Simulation summary

formula & space group & system & functional & remark & result & experiment \\
\hline
monoclinic PtCu$_6$ & C2/m & - & PET-OMAD-S (machine-learned potential) & - & formation energy per atom -0.06 eV/atom & - \\
AlPS$_3$ & - & 2D sheet & GGA-PBEsol & - & computed band-gap energy 0.00 eV & - \\
(001)-oriented wolframite-type ScTaO$_4$ surface & - & 7.7 Å slab & GGA-PBEsol & doubtful: it includes the strain energy of another functional's geometry & surface energy σ 1.50 J/m2 & - \\
KRb2Bi & F-43m & - & LDA & doubtful: the cell and its end members may not have kept one structure & alloy formation enthalpy from the Fm-3m parent compounds Rb$_3$Bi and K$_3$Bi -7.337 meV/atom & - \\
orthorhombic Au$_2$SO$_4$ & Fddd & 2D sheet, 4L & PBE+D3(BJ) & - & E$_{vac}$ − E$_{VBM}$ 5.66 eV & - \\
orthorhombic ordered W$_{0.5}$Mo$_{0.5}$N & Pmm2 & neutral N-site vacancy (VN) (next to 2 Mo and 4 W), 32 atoms per supercell & LDA & - & electronic density of states near the Fermi level (within about 0.4 eV) 0.446 states/eV per atom & - \\
orthorhombic TaIrSi & Pnma & - & optB88-vdW & - & computed band-gap energy 0.00 eV & - \\
hexagonal BN & P-6m2 & - & non-SCC DFTB+LJ (tight binding) & doubtful & average electron effective mass 0.82 mₑ & - \\
rhombohedral ordered VAl$_{0.5}$Ga$_{0.5}$O$_3$ & R3 & - & vdW-DF2 & doubtful: it includes the strain energy of another functional's geometry & formation energy per atom -2.52 eV/atom & - \\
(10-10)-oriented trigonal SnO$_2$ surface & P3$_1$21 & 7.6 Å slab & r²SCAN & - & electron affinity χ 5.43 eV & SnO2 (P42/mnm): electron affinity = 4.8 eV \\
trigonal MoVS$_2$Se$_2$ & P3m1 & neutral S-on-Se antisite defect (S$_{Se}$) (next to 3 Mo), relative to the pure elements, supercell of 24 atoms & LDA & doubtful: it includes the strain energy of another functional's geometry & defect formation energy -0.71 eV & - \\
monoclinic Li$_4$CuCoO$_4$ & P2/m & - & GGA-PBE & - & highest spin magnetic moment among all atomic sites 0.970 Bohr magnetons & - \\
monoclinic Ni$_3$PtGeSi$_3$ & Pm & - & optB88-vdW & - & electronic density of states near the Fermi level (within about 0.4 eV) 0.321 states/eV per atom & - \\
Hf2CS & R-3m & Br substituting for S, 1 in 7 & PET-OMat-S (machine-learned potential) & - & substitutional energy 2.26 eV & - \\
WRu3O8 & Pmmm & neutral O vacancy (site 2 of 4), 24-atom cell, from the pure elements & optB86b-vdW & doubtful: it includes the strain energy of another functional's geometry & defect formation energy 3.89 eV & - \\
monoclinic ordered SnSe$_{1.25}$S$_{0.75}$ & Cm & 2D sheet, 2L & r2SCAN+D3(BJ) & - & average distance from each atom to its closest neighbor 2.634 angstrom; geometric thickness (center to center of the outermost atoms) 9.340 angstrom; average spacing between neighboring layers 6.149 angstrom & - \\
(10-10)-oriented trigonal HfZr$_2$CN$_2$ surface & P-3m1 & 11.2 Å slab & GGA-PBE & - & electronic density of states near the Fermi level (within about 0.2 eV) 0.323 states/eV per atom & - \\
tetragonal ordered Hf$_{0.5}$Zr$_{0.5}$O$_2$ & I4$_1$/a & neutral Zr self-interstitial (Zr$_{i}$), 24 atoms per supercell & GGA-PBEsol & - & largest displacement magnitude among host-lattice atoms 0.227 angstrom & - \\
monoclinic HfSnSe$_4$ & C2/m & - & GGA-PBE & doubtful: it includes the strain energy of another functional's geometry & formation energy per atom -0.80 eV/atom & - \\
L10 PdHg & - & - & r²SCAN & - & electronic density of states near the Fermi level (within about 0.4 eV) 0.287 states/eV per atom & - \\
(11-20)-oriented hexagonal CoAg surface & P-6m2 & 9.3 Å slab & GGA-PBEsol & - & electronic density of states near the Fermi level (within about 0.2 eV) 1.176 states/eV per atom; spin polarization P close to the Fermi level -73.56 %; highest spin magnetic moment among all atomic sites 1.848 Bohr magnetons & - \\
GeSi2N4 & Cc & neutral Li interstitial, 28-atom cell, from the pure elements & revPBE & doubtful: it includes the strain energy of another functional's geometry & defect formation energy 4.04 eV & - \\
In2Ga2AlP5 & R3m & (11-20) surface, 8.0 Å film & r²SCAN & - & electron affinity χ 3.98 eV & - \\
monoclinic TiSn$_3$S$_4$TeSe$_3$ & Cm & - & GGA-PBEsol & - & cell volume per atom 24.6 Å³ per atom & - \\